Rb2CdBr4 (space group P2_1/m, monoclinic) | r2SCAN+rVV10 | formation energy -1.6 eV per atom
SrGaGe (space group P-6m2, hexagonal) | r2SCAN meta-GGA | plasma frequency 4.51 eV | rms Fermi velocity 7.53 ×10⁵ m/s | resistivity times mean free path 18.7 ×10⁻¹⁶ Ω m² | lowest plasma frequency 3.15 eV | highest plasma frequency 5.06 eV | resistivity times mean free path along best axis 15.2 ×10⁻¹⁶ Ω m²
HfZrCN (space group R3m, rhombohedral) | r2SCAN meta-GGA | absorption of a small sphere in water (400 to 700 nm) 27 μm²/μm³ | absorption of a small sphere in water (700 to 1350 nm) 10 μm²/μm³
MgPdPtGa (space group F-43m, cubic) | r2SCAN meta-GGA | states at the Fermi level 0.38 per eV per atom
Sc2P (space group Pnma, orthorhombic) | r2SCAN meta-GGA | states at the Fermi level per eV per atom of its element (Sc 3d) 0.86 | states at the Fermi level per eV per atom of its element (P 3p) 0.075
CaAl4Te7 (space group Pmn21) | r2SCAN+rVV10 | shear modulus 12.4 GPa | Young's modulus 30.5 GPa | Poisson ratio 0.23 | density 4.19 g/cm³ | hydrostatic bulk modulus 19.0 GPa | universal anisotropy index 0.69
Ca2MnO4 (space group Pbam, orthorhombic) | HSE06 hybrid DFT | computed band gap 2.8 eV
CoBr2·6H2O (space group C2/m, monoclinic) | r2SCAN+U+rVV10 | energy above hull 0.0 meV/atom | density 2.57 g/cm³ [measured: density = 2460 kg/m³, or 2.46 g/cm³ (298 K)]
Ba2Ga3Ge5 (space group P-4m2, tetragonal) | r2SCAN meta-GGA | interband ε2 (0.5 eV) 42 | interband ε2 (0.75 eV) 33 | interband ε2 (1 eV) 27 | interband ε2 (1.25 eV) 24 | interband ε2 (1.5 eV) 20 | interband ε2 (2 eV) 23
BaGa2Si2 (space group Cmcm, orthorhombic) | r2SCAN meta-GGA | quadrupole coupling size (Ga) 11.4 MHz | highest NQR line (Ga) 5.72 MHz | field gradient Vzz (Si) 0.86 ×10²¹ V/m² | field gradient's asymmetry (Si) 0.47
YPd3Si (space group P4mm, tetragonal) | r2SCAN meta-GGA | width of hyperbolic range 0.00 eV | mean interband ε2 from 800 to 2500 nm 36
Ba16Re6O37 (space group C2/m) | r2SCAN meta-GGA | mean Bader basin volume (Ba) 23.4 Å³ | mean Bader basin volume (Re) 8.5 Å³ | mean Bader basin volume (O) 14.2 Å³